Simulation summary

At the DFT (r2SCAN) level, substitutional Ge on the Zr site adjacent to substitutional N on the O site in monoclinic ZrO$_2$ (+1 charge state, on the oxygen site with 3 zirconium neighbors between 2.05 and 2.16 Å) (remark: such values missed their lab check) shows an initial-state O 1s core-level shift (CLS, binding-energy scale) from pristine bulk for one atom in the shell 3.1 Å from the defect center, higher in value of the shell's 2 site classes of 0.76 eV, an initial-state O 1s core-level binding energy shift relative to the pristine crystal for an atom 3.3 Å from the defect center of -0.02 eV, an oxygen 1s initial-state core-level shift (CLS) in binding energy with respect to the pristine crystal, for the one atom with the lower value among 2 inequivalent types 3.5 Å from the center of the defect of 0.32 eV, an initial-state O 1s core-level shift (CLS, binding-energy scale) from pristine bulk for one atom in the shell 3.5 Å from the defect center, higher in value of the shell's 2 site classes of 0.43 eV, an initial-state O 1s core-level binding energy shift relative to the pristine crystal for an atom 3.6 Å from the defect center of 0.28 eV and an initial-state O 1s core-level binding energy shift relative to the pristine crystal for an atom 5.2 Å from the defect center of 0.48 eV.

At the DFT (r2SCAN) level, Nb on Ta's site in ferroelectric LiTaO3 (R3c) shows a number of unpaired electrons in the +3 charge state of 1, a number of unpaired electrons in the 0 charge state of 0.0, a number of unpaired electrons in the -1 charge state of 1, an on-site magnetic moment of Nb in the +3 charge state, integrated over the PAW sphere of -0.02 μ_B and an on-site magnetic moment of Nb in the -1 charge state, integrated over the PAW sphere of 0.49 μ_B.